Calculated properties

Compound, Space group, Functional, Theoretical VBM–CBM gap [eV]
BaAgCuCl5, C2/c, r²SCAN+U+rVV10, 0.0
triclinic Ba3Ge2B6O16, P-1, GW (G0W0 from r²SCAN), 7.6
tetragonal CsK2CdBr5, I4/mcm, r²SCAN+rVV10, 3.3
Sn2GeSe3, P3m1, hybrid DFT (HSE06), 0.3